Sr5AuZn4 (P4/mmm), 197Au Mössbauer spectrum | DFT (r2SCAN) | QS(Au) -0.61 mm/s | EFG tensor eigenvalue Vzz for Au -5.79 ×10²¹ V/m² | Au quadrupolar asymmetry parameter ηQ 0.00
La3Au2Ge4 (C2/m), 197Au Mössbauer spectrum | DFT (r2SCAN) | QS(Au) 3.07 mm/s | EFG tensor eigenvalue Vzz for Au 28.9 ×10²¹ V/m² | Au quadrupolar asymmetry parameter ηQ 0.11
V6Mo5Ir (Immm), 193Ir Mössbauer spectrum | DFT (r2SCAN) | QS(Ir) 0.15 mm/s | EFG tensor eigenvalue Vzz for Ir 0.96 ×10²¹ V/m² | Ir quadrupolar asymmetry parameter ηQ 0.40
CeH4Ir (C2/c, #15), 193Ir Mössbauer spectrum | DFT (r2SCAN) | QS(Ir) 12.86 mm/s | EFG tensor eigenvalue Vzz for Ir 83.3 ×10²¹ V/m² | Ir quadrupolar asymmetry parameter ηQ 0.04
Br6CdCsIr (P312, #149), 193Ir Mössbauer spectrum | r2SCAN+rVV10 | QS(Ir) 0.21 mm/s | EFG tensor eigenvalue Vzz for Ir 1.38 ×10²¹ V/m² | Ir quadrupolar asymmetry parameter ηQ 0.00
SrRuIrP2 (I-4m2), 193Ir Mössbauer spectrum | DFT (r2SCAN) | QS(Ir) 2.30 mm/s | EFG tensor eigenvalue Vzz for Ir 14.9 ×10²¹ V/m² | Ir quadrupolar asymmetry parameter ηQ 0.00
AlAuBr5 (C2/c, #15), 197Au Mössbauer spectrum | r2SCAN+rVV10 | QS(Au) 1.43 mm/s | EFG tensor eigenvalue Vzz for Au 11.7 ×10²¹ V/m² | Au quadrupolar asymmetry parameter ηQ 0.99
RuAuZn (P4/nmm), 197Au Mössbauer spectrum | DFT (r2SCAN) | QS(Au) 0.92 mm/s | EFG tensor eigenvalue Vzz for Au 8.72 ×10²¹ V/m² | Au quadrupolar asymmetry parameter ηQ 0.00
Ba5InIr (C2/c, #15), 193Ir Mössbauer spectrum | DFT (r2SCAN) | QS(Ir) -1.57 mm/s | EFG tensor eigenvalue Vzz for Ir -9.75 ×10²¹ V/m² | Ir quadrupolar asymmetry parameter ηQ 0.53
AuRhV (Cmcm, #63), 197Au Mössbauer spectrum | DFT (r2SCAN) | QS(Au) -1.75 mm/s | EFG tensor eigenvalue Vzz for Au -16.0 ×10²¹ V/m² | Au quadrupolar asymmetry parameter ηQ 0.44
IrPd4In5 (P4/mmm), 193Ir Mössbauer spectrum | DFT (r2SCAN) | QS(Ir) 0.05 mm/s
AuPtSn6 (C2/m, #12), 197Au Mössbauer spectrum | DFT (r2SCAN) | QS(Au) 0.71 mm/s | EFG tensor eigenvalue Vzz for Au 6.62 ×10²¹ V/m² | Au quadrupolar asymmetry parameter ηQ 0.26
AuIrNbZn (P4mm, #99), 197Au Mössbauer spectrum | DFT (r2SCAN) | QS(Au) -0.77 mm/s | EFG tensor eigenvalue Vzz for Au -7.23 ×10²¹ V/m² | Au quadrupolar asymmetry parameter ηQ 0.00
AgF6IrPd (P4_2nm, #102), 193Ir Mössbauer spectrum | DFT (r2SCAN) | QS(Ir) 1.57 mm/s | EFG tensor eigenvalue Vzz for Ir 10.1 ×10²¹ V/m² | Ir quadrupolar asymmetry parameter ηQ 0.20
Au2Cu5Pt2 (C2/m, #12), 197Au Mössbauer spectrum | DFT (r2SCAN) | QS(Au) -0.52 mm/s | EFG tensor eigenvalue Vzz for Au -4.75 ×10²¹ V/m² | Au quadrupolar asymmetry parameter ηQ 0.36
B2Ir2Pr (Fddd, #70), 193Ir Mössbauer spectrum | DFT (r2SCAN) | QS(Ir) 3.49 mm/s | EFG tensor eigenvalue Vzz for Ir 21.6 ×10²¹ V/m² | Ir quadrupolar asymmetry parameter ηQ 0.54